DFT results

zirconium indium bismuth nitride (Zr4InBiN2) [P-6m2] was studied in r2SCAN, where its mean Bader basin volume (Zr) equals 14.8 Å³, its mean Bader basin volume (In) equals 28.7 Å³, its mean Bader basin volume (Bi) equals 28.8 Å³ and its mean Bader basin volume (N) equals 13.0 Å³.

LaSiP3 [Pna21] was studied in r2SCAN, where its mean Bader basin volume (La) equals 21.6 Å³, its mean Bader basin volume (Si) equals 8.4 Å³ and its mean Bader basin volume (P) equals 26.9 Å³.

intermetallic Hf4Ni15Al [P4/mmm] was studied in r2SCAN, where its mean Bader basin volume (Hf) equals 11.9 Å³, its mean Bader basin volume (Ni) equals 12.8 Å³ and its mean Bader basin volume (Al) equals 5.4 Å³.

Within r2SCAN, InNb4C2O [P-6m2] is found to have a mean Bader basin volume (Nb) of 13.1 Å³, a mean Bader basin volume (In) of 23.4 Å³, a mean Bader basin volume (C) of 11.1 Å³ and a mean Bader basin volume (O) of 11.8 Å³.

LaNi4Sn6 [Fmm2] was studied in r2SCAN, where its mean Bader basin volume (La) equals 22.4 Å³, its mean Bader basin volume (Ni) equals 14.1 Å³ and its mean Bader basin volume (Sn) equals 23.3 Å³.

Within r2SCAN+rVV10, La2Se3 [Pnma] is found to have a mean Bader basin volume (La) of 21.7 Å³ and a mean Bader basin volume (Se) of 32.3 Å³.

Within r2SCAN, monoclinic sodium azide is found to have a mean Bader basin volume (Na) of 8.6 Å³ and a mean Bader basin volume (N) of 15.8 Å³.

SrMg30NiO32 [P4/mmm] was studied in r2SCAN+U, where its mean Bader basin volume (Sr) equals 13.1 Å³, its mean Bader basin volume (Mg) equals 4.5 Å³, its mean Bader basin volume (Ni) equals 8.8 Å³ and its mean Bader basin volume (O) equals 14.2 Å³.

Within r2SCAN, SrMo2O4(AsO4)2 [P21/c] is found to have a mean Bader basin volume (Sr) of 17.9 Å³, a mean Bader basin volume (Mo) of 9.0 Å³, a mean Bader basin volume (As) of 7.5 Å³ and a mean Bader basin volume (O) of 15.0 Å³.

Within r2SCAN+rVV10, ScRbGeCl6 [P312] is found to have a mean Bader basin volume (Rb) of 28.8 Å³, a mean Bader basin volume (Sc) of 9.7 Å³, a mean Bader basin volume (Ge) of 16.1 Å³ and a mean Bader basin volume (Cl) of 33.6 Å³.

intermetallic Y12Cu6Al [Im-3] was studied in r2SCAN, where its mean Bader basin volume (Y) equals 20.9 Å³, its mean Bader basin volume (Cu) equals 27.9 Å³ and its mean Bader basin volume (Al) equals 47.1 Å³.

Within r2SCAN+rVV10, strontium bismuth gallium telluride (Sr2BiGaTe5) [Cmc21] is found to have a mean Bader basin volume (Sr) of 20.8 Å³, a mean Bader basin volume (Bi) of 26.0 Å³, a mean Bader basin volume (Ga) of 17.8 Å³ and a mean Bader basin volume (Te) of 43.1 Å³.

Within r2SCAN, intermetallic Na2RaSn [Pmmn] is found to have a mean Bader basin volume (Na) of 13.7 Å³, a mean Bader basin volume (Ra) of 43.9 Å³ and a mean Bader basin volume (Sn) of 79.8 Å³.

Ti2RuPd [P4/mmm] was studied in r2SCAN, where its mean Bader basin volume (Ti) equals 9.7 Å³, its mean Bader basin volume (Ru) equals 20.2 Å³ and its mean Bader basin volume (Pd) equals 20.4 Å³.

Within r2SCAN+rVV10, C15H16ClCuN3O2 [P-1] is found to have a mean Bader basin volume (N) of 12.2 Å³, a mean Bader basin volume (H) of 5.9 Å³, a mean Bader basin volume (Cu) of 10.9 Å³, a mean Bader basin volume (C) of 10.0 Å³, a mean Bader basin volume (O) of 14.9 Å³ and a mean Bader basin volume (Cl) of 33.4 Å³.

Within r2SCAN, scandium zirconium rhodium silicide (Sc2ZrRh3Si3) [Amm2] is found to have a mean Bader basin volume (Sc) of 10.3 Å³, a mean Bader basin volume (Zr) of 13.4 Å³, a mean Bader basin volume (Rh) of 19.3 Å³ and a mean Bader basin volume (Si) of 16.6 Å³.